formula & space group & system & theory & remark & result \\
\hline
hcp Ru(0001)/7 S atoms per nm²/hcp Ru(0001) junction & - & lower layer first, close-packed rows parallel & PBEsol + Landauer transport & the same calculation in r2SCAN missed its lab check on sharp joins of pure metals; an idealized interface; a lower structure may exist & specific resistance 0.768 fΩ m²; mean electron reflection probability 56.5 %; Landauer conductance per area 0.7353 ×10¹⁵ S/m² \\
amorphous In-Ga-Zn-O (In:Ga:Zn = 3:1:2) & - & In atom (bonded to 5 O at 2.08 to 2.23 Å) (the lower in coupling of 2 such), no defects, quench #1 & HSE06 on r2SCAN geometries & such values missed their lab check, which had only other elements; a learned potential made the glass & quadrupole coupling C_Q of ¹¹⁵In -138 MHz \\
low-k organosilicate glass (SiCOH) with a 2:3 CH3:Si ratio (Si$_{27}$C$_{18}$O$_{45}$H$_{54}$ supercell) & - & one CH4 molecule, bottleneck geometry for a single cell: centre to nearest atom of the empty glass 1.4 Å, shortest guest–glass separation H···H 2.01 Å & PBE0-D3(BJ) on r2SCAN+rVV10 geometries & not checked against measurements; the glass is a bond-switching model; what the saddle joins is unconfirmed; the barrier is only a lower bound for its path; one of the path's saddles is unconfirmed, so the barrier may be too low; a lower path may be missing & barrier to permeation (highest point of the easiest path through the glass, relative to the free gas) 0.45 eV; barrier to diffusion (highest point of the easiest path through the glass, relative to the lowest site) 0.70 eV \\
amorphous In-Ga-Zn-O (In:Ga:Zn = 5:1:6) & - & O atom (neighbours In at 2.09 Å (which has 5 O), In at 2.15 Å (6 O), In at 2.36 Å (5 O), In at 2.41 Å (5 O); 3.05 Å from the defect) at an O vacancy (charge +1; the missing O was bonded to 2 In and 2 Zn; nearest metals In at 2.0 Å, Zn at 2.0 Å, In at 2.5 Å, Zn at 2.7 Å and Zn at 3.1 Å) & HSE06 on r2SCAN geometries & a learned potential made the glass; it may ionize in a larger cell; this form is never the stable one in HSE06 & net s spin on the atom (in its PAW sphere) 0.012 electrons; net p spin on the atom (in its PAW sphere) 0.031 electrons \\
subsurface interstitial O under the Si-terminated CoSi2(111) surface & - & 2.0 O atoms/nm², most stable site up to 2.58 Å deep & rev-vdW-DF2 & - & largest displacement of a host atom 0.67 Å; strain energy of the host lattice 1.77 eV \\
the gas-phase dissociative ionization e⁻ + Ta(tBu)F4 → Ta(tBu)F3 + F⁺ + 2 e⁻ & - & - & PBE0-D3(BJ)//ωB97X-D3(BJ) & not checked against measurements & thermochemical threshold energy at 0 K 23.38 eV \\
the reaction CN* → C* + N* on Cu(111) & - & - & r2SCAN+rVV10//rev-vdW-DF2 & the same calculation in rev-vdW-DF2 missed its lab check; the surface itself rearranges & activation barrier from the adsorbed reactant 3.77 eV \\
gas-phase dissociative electron attachment e⁻ + B(OEt)3 → B(OEt)2 + OEt⁻ & - & - & B2GP-PLYP-D3(BJ)//ωB97X-D3(BJ) & not checked against measurements & thermochemical threshold energy at 0 K 4.14 eV \\
cobalt–selenium neutral-atom pair in isolation & - & spin-polarized (unrestricted), lowest state found & scalar-relativistic r2SCAN & - & expectation value of S² (2 Å apart) 3.77 \\
rutile TiO2 with 2 Sr for Ti and 2 O vacancies in 8 formula units & - & lowest arrangement found, stress-free, space group P1, the ideal rutile cell's axes a ≤ b, single domain at 0 K and fixed strain & DFT (LDA) & the same calculation in r2SCAN+rVV10 missed its lab check; the rutile cell is probably only metastable; the rutile cell is partly reconstructed; functionals give different forms of the rutile cell; undoped rutile TiO2 comes out much too soft & lowest principal static permittivity 11.7; middle principal static permittivity 23.8; highest principal static permittivity 27.4 \\
gas-phase reaction Ti(N(CH3)2)4 + SiH(NH2)3 → TiH(N(CH3)2)3 + Si(NH2)3(N(CH3)2) & - & second reactant: a molecular model of a hydride on nitride; surface modeled: silicon nitride & transition-state theory with Eckart tunneling on ωB97M-V//ωB97X-D3(BJ) & not checked against measurements & log10 of the reaction probability per collision (100 °C, high-pressure limit) -15.0; log10 of the reaction probability per collision (200 °C, high-pressure limit) -13.3; log10 of the reaction probability per collision (300 °C, high-pressure limit) -12.2; log10 of the reaction probability per collision (400 °C, high-pressure limit) -11.4 \\
methylated amorphous SiO$_{2}$ with 2.8 × 10¹⁴ Si-CH$_{3}$/cm² and 1.4 × 10¹⁴ OH/cm² (SiOCH model) & - & reaction O-H* + Ge2H6 → O-GeH2(GeH3)* + H2, 1.45 nm² supercell, gas pressure 10 Pa & transition-state theory on ωB97M-V//r2SCAN+rVV10 & not checked against measurements; one patch of a glass that a learned potential made; the slab may have a lower form & log10 of the rate constant of desorption of the gaseous product in s⁻¹ (250 °C) 13.0 \\
rutile tin dioxide & P4$_{2}$/mnm & Be dopant on a Sn site (Be$_\text{Sn}$) & DD-RSH-CAM & this charge state isn't settled & distance from the Be atom to its nearest neighbour, O (charge -2) 1.58 Å; displacement of the Be atom from the lattice site (charge -2) 0.95 Å \\
CHCHCHCHCH* dissociation to CHCHCCHCH* + H* at the (110) surface of molybdenum & - & - & harmonic transition-state theory on RPBE//rev-vdW-DF2 & - & log10 of the forward rate constant in s⁻¹ (200 °C) 9.8; log10 of the forward rate constant in s⁻¹ (300 °C) 10.5; log10 of the forward rate constant in s⁻¹ (400 °C) 10.9; log10 of the backward rate constant in s⁻¹ (300 °C, per site at unit coverages) 5.6 \\
second intermediate in the aqueous cleavage of the Si-O bond of Si(OSiH3)(OH)2-OSiH3 (a cluster model of SiO2) by HF2⁻ with NH4⁺ & - & 3 further explicit waters, etchant at 1 mol/L, its parts already together, associative path; at this point: adduct & ωB97M-V/SMD//B3LYP-D4 & - & Si-O Wiberg bond order (bond to the leaving group) 0.33; intrinsic atomic orbital charge on the central Si 1.92 e; intrinsic atomic orbital charge on the leaving O -0.85 e; Si-F Wiberg bond order (new bond) 0.52 \\
reaction Mo((CH3)3CN)2(N(CH3)2)2(NH3)* → Mo((CH3)3CN)2(N(CH3)2)2* + NH3* on Mo/N-terminated β-Mo2N(001) & - & - & harmonic transition-state theory on rev-vdW-DF2 & this method missed its lab check on barriers; the program warned about an electronic state & log10 of the forward rate constant in s⁻¹ (200 °C) 9.2; log10 of the forward rate constant in s⁻¹ (300 °C) 10.1; log10 of the forward rate constant in s⁻¹ (400 °C) 10.8; log10 of the backward rate constant in s⁻¹ (300 °C, per site at unit coverages) 0.3 \\